Crystal, Symmetry, Case, Theory, Remark, Initial-state Zr 3d binding-energy shift from the perfect crystal (one atom 2.7 Å from the defect's centre) [eV], Initial-state Hf 4f binding-energy shift from the perfect crystal (one atom 3.0 Å from the defect's centre) [eV], Initial-state Zr 3d binding-energy shift from the perfect crystal (one atom 3.3 Å from the defect's centre) [eV]
ordered Hf0.5Zr0.5O2, Pc, "complex of a N-on-O substitution and a Sc-on-Hf substitution, polar orthorhombic phase, alternating Hf/Zr (001) layers, charge state 0, O site coordinated by 2 Hf (2.04–2.13 Å) and 1 Zr (2.17 Å)", DFT (r2SCAN), "such values missed their lab check, which had only other elements", -0.05, -0.15, -0.14